r²SCAN run on BaGaZn (Imm2), cell parameters taken from SrZnGa finished: electronic density of states near the Fermi level (within about 0.2 eV) = 0.579 states/eV per atom, Drude ħω_p (rms average over x, y and z) = 2.835 eV, direction-averaged ρλ = 28.64 10⁻¹⁶ Ω m²
r²SCAN run on CdPb3Te4 (C2/m) (remark: without LO-TO splitting) finished: highest-frequency Γ mode without LO–TO splitting = 112 1/cm
PET-MAD-S 1.6 (machine-learned potential) run on ScPt2Cu (I4/mmm) finished: volume = 15.2 Å³ per atom
MS-B86bl run on CaGe2Sc (Amm2), cell parameters taken from YScGe2 finished: calculated VBM–CBM gap = 0.00 eV